{"compound": "Sr3Ga2O6", "space_group": "R-3c", "method": "HSEsol", "volume [Å³/atom]": 15.7}
{"compound": "Hf2TiN", "space_group": "C222_1", "system": "(010) surface plane", "method": "DFT (r2SCAN)", "surface energy [J/m2]": 2.35}
{"compound": "CdZr6N4", "space_group": "Cmcm", "method": "DFT-PBEsol", "formation energy [eV/atom]": -1.43}
{"compound": "Ca8Nb7O21(PO5)(O2)3", "space_group": "P1", "system": "no spin", "method": "DFT (r2SCAN)", "volume [Å³/atom]": 14.0}
{"compound": "Sc2PtSi", "space_group": "Amm2", "system": "(110) surface plane", "method": "DFT (r2SCAN)", "surface energy [J/m2]": 1.36}
{"compound": "Cu8GeS6", "space_group": "Pmn21", "system": "(001) surface", "method": "DFT (r2SCAN)", "remark": "may be polar", "surface energy [J/m2]": 0.29}
{"compound": "hcp scandium", "space_group": "P6_3/mmc", "method": "DFT (r2SCAN)", "largest atomic moment [μB]": 0.45, "magnetisation [T]": 0.32, "size of the spin polarisation at Fermi level [%]": 16, "lead of parallel spins over the best other order [meV per magnetic atom]": 14}
{"compound": "BeAl2SiN4", "space_group": "I-42m", "method": "HSE06+D3", "volume [Å³/atom]": 9.1}
{"compound": "SrGd2O4", "space_group": "Pnma", "system": "(100) surface plane", "method": "DFT (r2SCAN)", "surface energy [J/m2]": 1.07}
{"compound": "Mg2RhCu3", "space_group": "R-3m", "system": "(10-11) surface plane", "method": "DFT (r2SCAN)", "work function [eV]": 3.58}
{"compound": "AgMg2InTe4", "space_group": "I-42m", "method": "r²SCAN+rVV10", "electron mass in the lightest direction [mₑ]": 0.17, "electron mass in the heaviest direction [mₑ]": 0.20, "electrons' distance to the next band at their edge [eV]": 1.09, "electrons' least distance to the next band, among the states near their edge [eV]": 1.03, "distance from the electrons' edge to the other spin's [eV]": 0.00, "hole mass in the lightest direction [mₑ]": 0.75}
{"compound": "MgO", "space_group": "Fm-3m", "system": "Zn on Mg's site", "method": "the study of a defect (r²SCAN, against HSE06's band edges, with one trapped carrier's self-interaction removed)", "defect's formation energy in mid-gap, under the growth that favours it [eV]": 0.27}
{"compound": "güggenite (Cu2MgO3)", "system": "(110) surface plane", "method": "DFT (r2SCAN)", "remark": "on (110), next to Cu", "barrier to splitting gaseous H2 in r2SCAN [eV]": 0.306, "barrier to splitting adsorbed H2 in r2SCAN [eV]": 0.42, "transition-state energy for splitting H2 in r2SCAN [eV]": 0.31}
{"compound": "BeP2", "space_group": "P21/c", "method": "DFT (r2SCAN)", "formation energy [eV/atom]": -0.39}
{"compound": "Pd5InAl2", "space_group": "I4/mmm", "system": "(116) surface plane", "method": "DFT (r2SCAN)", "work function [eV]": 4.65}
{"compound": "As2Te2S", "space_group": "P21/c", "method": "the study of doping limits (r²SCAN+rVV10, against HSE06's band edges)", "p-type doping limit above the valence-band top [eV]": 0.00, "n-type doping limit below the conduction-band bottom [eV]": 0.22}
{"compound": "Sc3InS6", "space_group": "C2/c", "method": "DFT (r2SCAN)", "density [g/cm³]": 3.37, "energy above competing phases [meV/atom]": 29, "cohesive energy [eV/atom]": 5.03}
{"compound": "Rb24HgCd7I40", "space_group": "I-4m2", "method": "HSEsol", "volume [Å³/atom]": 43.5}
{"compound": "ordered Hf0.75Zr0.25O2", "space_group": "I-42m", "method": "HSEsol", "formation energy [eV/atom]": -3.69}
{"compound": "Cu2ZnGeTe2S2", "space_group": "C2", "system": "neutral S vacancy (V_S), under sulfur-rich conditions", "method": "DFT (r2SCAN)", "formation energy [eV]": 2.33}
{"compound": "Ag4Bi2O5", "space_group": "Pnna", "method": "DFT (r2SCAN)", "elongation of the equilibrium shape": 1.61, "flatness of the equilibrium shape": 1.26, "share of the equilibrium shape on its main form of face [%]": 64, "mean surface energy of the equilibrium shape [J/m²]": 0.41, "formation energy of a 5 nm particle [eV per atom]": -0.610, "sphericity of the equilibrium shape": 0.84}
{"compound": "FeSbSe", "space_group": "P2_1/c", "method": "r²SCAN+rVV10", "formation energy [eV/atom]": -0.17}
{"compound": "BaZnSnS4", "space_group": "Fdd2", "method": "DFT (r2SCAN)", "shear modulus [GPa]": 18, "Young's modulus [GPa]": 46}
{"compound": "Ta5Nb2", "space_group": "I4/mmm", "method": "RPBE", "remark": "−0.87 eV and −0.86 eV on other faces", "adsorption energy of H by RPBE [eV]": -0.54}